linear response in PBEsol gives TaCdPbSb (space group P4/nmm) a λ$_e$-ph of 0.63.